Crystal & Space group & System & Method & 589 nm reflectivity [%] & n at 589 nm & Extinction coefficient at 589 nm & n at 193 nm & Extinction coefficient at 193 nm \\
\hline
RePd6Au2 & No. 12 & +1% biaxial strain in (010), no Poisson relaxation & DFT (PBEsol) & 69.02 & 2.822 & 4.672 & 1.125 & 1.624 \\
Mo2Si & P-62m & on the lattice of Fe2Si & DFT (PBEsol) & 58.95 & 5.089 & 3.537 & 1.772 & 2.888 \\